Computed values

Formula, System, Theory, Remark, Result
dissociation of adsorbed N2 into 2 N adatoms on Ru(0001) with NH preadsorbed at 5.9 nm⁻², A = 1.02 nm², harmonic transition-state theory on optB88-vdW//rev-vdW-DF2, "the same calculation in rev-vdW-DF2 missed its lab check on clean surfaces' barriers; the barrier may be too high, as the path starts above the reactants' lowest state", "log10 of the forward rate constant in s⁻¹ (200 °C) -9.2; log10 of the forward rate constant in s⁻¹ (300 °C) -5.5; log10 of the forward rate constant in s⁻¹ (400 °C) -2.9; log10 of the backward rate constant in s⁻¹ (300 °C, per site at unit coverages) -9.2; log10 of the reaction probability per collision from the gas (300 °C, if the layer doesn't block it) -14.2"
"conversion of surface-bound cyclo[CCHCHCHCHCH] to cyclo[CCCHCHCHCH] by O adatoms, with OH* as co-product, on Mo(321)", -, harmonic transition-state theory on r2SCAN+rVV10//rev-vdW-DF2, the same calculation in rev-vdW-DF2 missed its lab check on barriers, "log10 of the forward rate constant in s⁻¹ (200 °C, per site at unit coverages) 1.2; log10 of the forward rate constant in s⁻¹ (300 °C, per site at unit coverages) 3.3; log10 of the forward rate constant in s⁻¹ (400 °C, per site at unit coverages) 4.8; log10 of the backward rate constant in s⁻¹ (300 °C, per site at unit coverages) 4.3"